DFT results

Task: estimate the DFT-r2SCAN result for Y2In9Sn (P4/mmm).
Answer: resistivity times mean free path along worst axis 14.3 ×10⁻¹⁶ Ω m²

Q: What does DFT-r2SCAN give for the lanthanum nickel silicide LaNi₃Si₂ (No. 194)?
A: The resistivity times mean free path along worst axis is 18.7 ×10⁻¹⁶ Ω m².